Simulation summary

| Formula | Space group | Method | Result |
|---|---|---|---|
| Ba₂IrGa | R3m | r2SCAN | minimum ħω_p over polarizations 1.88 eV; middle principal plasma frequency normalised by the highest 1; average interband ε2 from 800 to 2500 nm 25.0 |
| DyMgPd | P-62m | r2SCAN | spectral width of the hyperbolic region 0.00 eV; chroma 13; L* 82; a* (CIE 1976 L*a*b*) -4; b* value 12; minimum ħω_p over polarizations 2.93 eV |
| CaNi2Cu3 | Cmmm | r2SCAN | middle principal plasma frequency normalised by the highest 0.81; solar absorptivity of a planar surface 38 %; daylight transmittance at a film thickness of 10 nm 22 %; negative of the ratio of the real to the imaginary part of the permittivity at 633 nm 0.30; spectral reflectance at 633 nm 61 %; absolute reflectance anisotropy between polarizations at 633 nm 10 points |
| Nd₃Lu | Pm3̄m | r2SCAN | shear modulus 20 GPa; tensile modulus 50 GPa |
| ZnWN₂ | P6₃/mmc | r2SCAN | bulk elastic modulus 289 GPa |
| In₂MoO₆ | P4₂/mnm | r²SCAN+U | theoretical Eg^dir 1.54 eV |
| pyrochlore Mn₂Sc₂O₇ | - | r2SCAN | bulk elastic modulus 230 GPa |
| CuMg2AlSe4 | I-42m | Meep, on r²SCAN with the gap of HSE06 | extinction ratio of the wire grid at 248 nm 16.9 dB; pass-axis transmittance of the wire grid at 248 nm 57 % |